1. Lu2IrAgBi2 intermetallic (space group R3m), cobalt incorporated on the iridium sublattice, 1 in 4: PBE length of lattice vector a 4.736 angstrom, lattice parameter c 23.16 angstrom, average distance from the impurity site to the 8 nearest atoms 2.800 angstrom, relative variation of the volume per atom -1.326 %
2. Al4TeSe2S (space group P3m1): HSE06@PBE theoretical widest gap in the density of states around E_F 1.172 eV, theoretical E_LUMO − E_HOMO 1.172 eV
3. rutile VO2 (space group P42/mnm), (100) surface, 6.9 Å film: PBE WF 5.74 eV [experiment: VO2 (P21/c): work function = 4.81 eV]
4. InAlN2 (indium aluminum nitride) (space group I-42d), neutral aluminum antisite on the indium site, 32-atom cell, from the pure elements: PBE+D3(BJ) (remark: doubtful: it includes the strain energy of another functional's geometry) defect formation enthalpy ΔH_f -2.61 eV